Computed values

| crystal | symmetry | case | theory | remark | net magnetic moment μ [Bohr magnetons per atom] | experiment |
|---|---|---|---|---|---|---|
| monoclinic Co3Cu2 | C2/m | - | GGA-PBE | - | 0.98 | - |
| tetragonal yttrium chromate(V) | I41/a | (001) slab, slab thickness = 5.6 Å | GGA-PBEsol | - | 0.17 | - |
| orthorhombic WVO4 | Cmmm | (100) slab, slab thickness = 13.2 Å | r²SCAN | not the ground state | 0.29 | - |
| orthorhombic Ti2CrN3 | Immm | (010) slab, slab thickness = 8.4 Å | PW91 | - | 0.40 | - |
| CoFe | - | (110) film, slab thickness of about 10 Å | r²SCAN | - | 2.34 | - |
| Cs3V2CrF12 | Amm2 | - | LDA | - | 0.39 | - |
| B20 chromium monosilicide | - | (001) slab, slab thickness = 6.9 Å | GGA-PBE | doubtful | 0.04 | - |
| cubic VPtSi | F-43m | (110) slab, slab thickness = 8.1 Å | LDA | - | 0.24 | - |
| FeNiB2 | - | (010) film, about 7 Å thick, orientation given in the ordered crystal's axes, with palladium in place of the outermost iron | r²SCAN | - | 0.21 | - |
| trigonal CoPdNi | P3m1 | (11-20) slab, slab thickness = 5.3 Å | r²SCAN | - | 1.01 | - |
| CoNiB | Ima2 | (010) surface, 9.8 Å film | GGA-PBEsol | - | 0.19 | - |
| tetragonal Ni3Fe | I4/mmm | - | GGA-PBE | - | 1.16 | Ni3Fe (Cu3Au type, Pm-3m): saturation moment per atom 1.2 μB (0 K, ordered state) |
| orthorhombic Hf4TiCrC2N4 | Amm2 | - | LDA | doubtful | 0.19 | - |
| monoclinic TiHf2NbO8 | C2/m | - | PBEsol+U | - | 0.08 | - |
| YMnAl | - | (100) film, about 10 Å thick, orientation given in the ordered crystal's axes, with arsenic in place of the outermost aluminum | GGA-PBEsol | doubtful | 0.10 | - |
| rhombohedral NaCrSe2 | R-3m | (11-20) slab, slab thickness = 3.8 Å | GGA-PBE | - | 0.75 | - |
| orthorhombic Cr2SbBr2I | Pmm2 | sheet, 2-layer slab | r²SCAN | - | 1.12 | - |
| gold | - | (111) film, ≈7 Å thick, Au → Fe substitution at the outermost Au sites | revPBE | - | 2.06 | - |
| LiFeAs | P4/nmm | (100) surface, 5.7 Å film | GGA-PBEsol | - | 0.52 | - |
| copper | - | (111) film, ≈10 Å thick, Cu → Ni substitution at the outermost Cu sites | GGA-PBEsol | - | 0.10 | - |
| tetragonal Mn2CdSi | P4/mmm | - | rVV10 | - | 1.09 | - |
| LaMnSi | P4/nmm | - | rVV10 | - | 0.62 | saturation moment per atom 0.08 μB (PbFCl type) |
| tetragonal FePt2Ni | P4/mmm | (110) slab, slab thickness = 7.7 Å | GGA-PBE | - | 1.10 | - |
| face-centered cubic cobalt | - | (111) slab, slab thickness = 14.2 Å | GGA-PBEsol | - | 1.66 | - |
| monoclinic CoNiO4 | P2/m | sheet, 2-layer slab | PBE+D3(BJ) | - | 0.17 | - |
| B2 iron rhodium | - | (110) slab, slab thickness = 4.3 Å | GGA-PBE | - | 2.17 | - |
| L12 MnPt3 | Pm-3m | (111) surface, 8.9 Å film | PW91 | - | 1.12 | - |
| manganese phosphide | - | (100) film, ≈8 Å thick, P → B substitution at the outermost P sites | LDA | doubtful | 0.18 | - |
| VCo2Sn | Fm-3m | - | GGA-PBEsol | - | 0.75 | saturation moment per atom 0.302 μB (L2_1 Heusler) |
| tetragonal MnFeNi | I4mm | (110) slab, slab thickness = 8.6 Å | r2SCAN+rVV10 | - | 2.42 | - |
| Ta2WSi6 | - | (001) film, about 13 Å thick ({0001} on the underlying hexagonal axes), with V for the outermost Ta | GGA-PBE | - | 0.11 | - |
| Fe3Cu | Pm-3m | - | GGA-PBEsol | - | 1.51 | - |